First-principles data

Calculations on TaPO$_{5}$ (space group C2/c, monoclinic) (-1.2% biaxial strain in the (100) plane) with r2SCAN meta-GGA yield a longest center-to-vertex distance in the P coordination polyhedron of 1.535 Å and a (100) out-of-plane strain of 0.220 %.
Calculations on Nb3AsP2 (space group C2) (+1.6% biaxial strain in the (001) plane) with r2SCAN meta-GGA yield a longest center-to-vertex distance in the P coordination polyhedron of 2.624 Å and a (001) out-of-plane strain of -0.687 %.
Calculations on orthorhombic zirconium ruthenium phosphide (-0.5% uniaxial strain along [001]) with r2SCAN meta-GGA yield a longest center-to-vertex distance in the P coordination polyhedron of 2.765 Å and an average Poisson strain of 0.159 %.
With r2SCAN meta-GGA, we obtain for In4GaP5 (space group Imm2) a longest center-to-vertex distance in the P coordination polyhedron of 2.561 Å.
Calculations on In2Ga2PAs3 (space group Pm) (-2.4% biaxial strain in the (001) plane) with DFT (PBEsol) yield a longest center-to-vertex distance in the P coordination polyhedron of 2.546 Å and a (001) out-of-plane strain of 1.662 %.
With DFT (PBEsol), we obtain for ordered Ta$_{0.25}$Nb$_{0.75}$As$_{0.5}$P$_{0.5}$ (space group Cm, monoclinic) (-0.5% biaxial strain in the (001) plane) a longest center-to-vertex distance in the P coordination polyhedron of 2.529 Å and a (001) out-of-plane strain of 0.464 %.
Calculations on Ga2PAs (space group Pm) (+1.2% biaxial strain in the (010) plane) with DFT-LDA yield a longest center-to-vertex distance in the P coordination polyhedron of 2.394 Å and a (010) out-of-plane strain of -0.627 %.
Calculations on ordered Ta$_{0.5}$Nb$_{0.5}$As$_{0.5}$P$_{0.5}$ (space group Cm, monoclinic) (-2.4% uniaxial strain along [010]) with r2SCAN meta-GGA yield a longest center-to-vertex distance in the P coordination polyhedron of 2.575 Å and an average Poisson strain of 0.832 %.